Crystal, Space group, Case, Theory, Formation energy [eV]
Cd3ZnS2Se2, P3m1, "neutral Se vacancy (next to 4 Cd), 32-atom cell, from the pure elements", DFT (PBEsol), 2.38
GaAl₅N₆, Cm, "neutral gallium self-interstitial, supercell size: 36 atoms, reference: pure elements", DFT (PBE), 9.51